Calculations on a neutral N vacancy (VN) (next to 3 In and 3 Sc) in ScInAlN3 (No. 156) ((0001)-oriented, in-plane biaxial strain of -1.5%, supercell size 24 atoms) with PBE yield a calculated widest gap near the Fermi level of 1.226 eV and a calculated gap between filled and empty levels of 0.000 eV.
Calculations on the rock-salt PbTe (110) surface (4.6-Å-thick slab) with revPBE yield an ionization potential of 4.67 eV. When PbTe (Fm-3m) is measured, the ionisation energy is 5 eV (photoemission threshold).
With PBE, we obtain for a Cl-on-O substitution (ClO) (next to 1 Sc and 2 Ta) in ScTaO4 (No. 119) (site fraction 1/20) (remark: doubtful: it includes the strain energy of another functional's geometry) a substitution energy of 3.73 eV.
Calculations on the (110) surface of ScTaRu2 (Fm-3m) (11.1 Å film) with PBE yield a work function of 4.24 eV.